DFT results

(100) face of β-ZrF₄, ligand transfer F* + SiCl4 → Cl* + SiFCl3, which hands Cl to a top Zr atom (originally bonded to 6 F; already with 1 Cl in place of as many F), 1.54 nm² supercell
functional: transition-state theory on rev-vdW-DF2//r²SCAN+rVV10
remark: r2SCAN+rVV10 missed its lab check on barriers
lg(r/s⁻¹) per free surface site at 150 °C, starting from the gas at a pressure of 1 Torr: -7.1
lg(r/s⁻¹) per free surface site at 250 °C, starting from the gas at a pressure of 1 Torr: -5.7
lg(r/s⁻¹) per free surface site at 350 °C, starting from the gas at a pressure of 1 Torr: -4.7
lg(k/s⁻¹) at 150 °C, reactant already adsorbed: 0.8
lg(k/s⁻¹) at 250 °C, reactant already adsorbed: 2.8
lg(k/s⁻¹) at 350 °C, reactant already adsorbed: 4.2

2H-molybdenum(IV) selenide (space group No. 194), point defect Cd_Mo
functional: DD-RSH-CAM
remark: a charge may not be stable
no-phonon line energy for hole trapping by the defect in charge state -2: 1.10 eV
E_rel (h⁺ capture at q = -2): 0.03 eV
luminescence peak if a centre of charge -2 captures a hole radiatively: 1.06 eV
FWHM at 300 K of the luminescence from hole capture by a centre of charge -2: 0.09 eV

t-ZrO₂:Y (P42/nmc) with 12.5% Y on the cation sublattice and 3.12% charge-compensating V_O on the O sublattice, lattice-matched to the polar phase's (001) plane under -2% biaxial strain, own minimum-energy orientation, cation disorder from a single Zr₂₈Y₄O₆₂ SQS
functional: HSE06 on r²SCAN+rVV10 geometries
remark: the same calculation in r2SCAN+rVV10 missed its lab check; a more distorted form of the stress-free polar phase is lower
energy referenced to the polar Pca21 film: -53.0 meV per formula unit

Y at the Σ9 symmetric tilt boundary with GB plane (114) and tilt axis [1-10] in bcc Mo, 1 solute atom per 0.84 nm²
functional: r2SCAN
remark: only its sign was checked against measurements
Δ(2γ_int) per solute atom in the Rice-Wang model, solute in the as-cleaved position (negative = embrittling): -0.71 eV
change in work of separation per area, solute retained at the site exposed by cleavage: -0.14 J m⁻²

oxygen vacancy near the a-HfO₂/a-Al₂O₃ interface, d = 1.9 Å from interface 1 into a-Al₂O₃, local coordination 3 × Al, EF = EV (a-HfO₂), μ ref. O₂ molecule
functional: HSE06
remark: one site in one model; not converged with the cell's size; a lower structure may be missing; not checked against measurements
ΔEf, charge state +2: -1.81 eV

hydroxylated (-111) surface of monoclinic HfO₂ with 2.3 terminal and 2.3 bridging OH groups per nm², Cl atom (in Cl2P; bonded to P) of reacted PCl3 (split into Cl2P (on Hf and O) and Cl (on Hf)), surface coverage 0.76 nm⁻²
functional: PBEsol ΔSCF on r²SCAN+rVV10 geometries
remark: its lab check passed, but had no case like this; other products may be lower
binding energy Eb of the chlorine 2p3/2 level with respect to the vacuum level of the surface without adsorbates (calibrated to one measured line): 204.31 eV

initially bare Cu(111), then modified (added H: 9.1 per nm²), recoil ejection of Cu from the surface, kick along the outward normal to the Cu atom, which has 9 Cu-Cu and 2 Cu-H bonds to the surface and lies 0.93 Å below the highest atom, 0.66 nm² cell at 0 K, one trajectory after a recoil of 5.27 eV
functional: r²SCAN molecular dynamics
restoring force on Cu at 13.99 fs: 0.87 eV/Å
restoring force on Cu at 27.19 fs: 1.09 eV/Å
restoring force on Cu at 40.39 fs: 1.69 eV/Å
restoring force on Cu at 55.79 fs: 1.97 eV/Å
restoring force on Cu at 73.39 fs: 2.15 eV/Å
restoring force on Cu at 97.59 fs: 1.48 eV/Å

H-terminated Si₀.₇₅Ge₀.₂₅(001)-(2×1) apart from the reaction site, pseudomorphically strained to Si (−1.0%), reaction Cl* + H* → HCl(g) (recombinative desorption) at neighbouring atoms of two dimers in one row (Si-Cl and Ge-H), 2.36 nm² supercell
functional: HSE06-D3(BJ)//r²SCAN+rVV10
remark: r2SCAN+rVV10 missed its lab check on barriers; a lower path may exist; one random arrangement of the alloy; the saddle may be that of another motion
forward reaction barrier, Ea,fwd: 2.77 eV
energy barrier of the reverse surface reaction, from adsorbed products: 0.11 eV
energetic span of the reaction path, desorption included (largest rise from any state to a later one): 2.92 eV

titanium(IV) carbide (space group No. 225), bismuth diffusing by the vacancy mechanism, Ti-site substitutional–vacancy pair, vacancy also on the Ti site
functional: r2SCAN
Bader atomic charge of bismuth in the transition-state configuration: 1.14 e
μ(Bi) at the transition state: 0 μB
relaxation volume at the saddle point: 17.2 Å^3
d_min(Bi-C) at the TS: 2.21 Å

amorphous oxide with a metal composition of In:Ga:Zn = 1:3:2, O atom (bonded to 1 In, 1 Ga and 2 Zn; 3.49 Å from the defect) at interstitial H (charge -1; as H on metal; nearest metals Zn at 1.8 Å, In at 2.0 Å, Zn at 2.0 Å, Ga at 3.1 Å and Zn at 3.6 Å)
functional: HSE06 on r²SCAN geometries
remark: such values missed their lab check; a learned potential made the glass; usually not the lowest form at this charge; includes a lasting rearrangement of the glass
¹⁷O quadrupolar coupling constant C_Q: 3.42 MHz

diamond-cubic germanium (space group No. 227), In_Ge–N_Ge center, at the measured lattice, charge 0, C3v symmetry, local vibrational mode: the highest of 2, 2-fold degenerate
functional: RPBE
harmonic frequency calculated in the 64-atom host supercell with one k-point: 425 cm⁻¹

α-Al2O3 (space group R-3c), Ge on Al's site next to Si on Al's site, charge -1, spin 1/2, about C3 symmetry, nucleus: Al with 6 O at 1.87 to 2.07 Å, 2.87 Å from the atom with the most spin
functional: HSE06
remark: this charge is never the stable one
²⁷Al quadrupolar coupling constant: 3.76 MHz
asymmetry parameter η: 0.00
Voronoi spin population of the atom: 0.064 electrons
s-orbital spin population in the atom's PAW sphere: 0.004 electrons
atomic p spin population ρp (PAW sphere): 0.009 electrons
integrated d spin density inside the atomic PAW sphere: 0.007 electrons

hafnium zirconate (space group No. 7), Y_Hf–Hᵢ center, polar orthorhombic phase, Hf and Zr in alternate (001) planes, charge 0, atom: O with 1 Zr at 2.06 Å, 1 Hf at 2.09 Å and 1 Y at 2.15 Å, 2.1 Å from the defect
functional: PBEsol ΔSCF on r²SCAN geometries
remark: such values missed their lab check
O 1s binding energy shift with respect to the corresponding site in the pristine bulk: -0.23 eV
ΔEB(O 1s) relative to the perfect-crystal O site average: -0.46 eV

wurtzite zinc monoxide, point defect Ru_Zn, overall spin moment 1 μB when the defect charge is +3, 0 μB when it is +2
functional: HISS
remark: this method missed its lab check
(+3/+2) thermodynamic transition level above the valence band edge: 0.47 eV
(+3/+2) thermodynamic transition level below the conduction band edge: 2.99 eV

a 6-atom Cu cluster on Si(111), with one H on each top Si atom, lowest form found, unreacted with the surface
functional: PBEsol
remark: the same calculation in r2SCAN+rVV10 missed its lab check; an atom lies within the surface; includes the cost of raising sunken adatoms to the surface; includes a change of depth between the clusters; a larger cell may hold a lower, longer shape; rests on an intact structure that is metastable against reacting with the surface
E_detach (one atom to an isolated adatom): 1.01 eV

[Cr(NH₂OH)₂(H₂O)₄]³⁺(aq), octahedral, quartet, ligand bound by 2 O on N, protonated at amine N ×2; ligand, in any protonation state: hydroxylamine
functional: ωB97M-V/SMD//B3LYP-D4 with no outer waters
intrinsic atomic orbital (IAO) charge of the Cr atom: 1.54 e
⟨q_IAO(NH₂OH)⟩ per ligand: 0.34 e
mean IAO fragment charge per aquo ligand: 0.20 e
q_IAO(most positive H): 0.452 e
atomic spin population of chromium: 2.92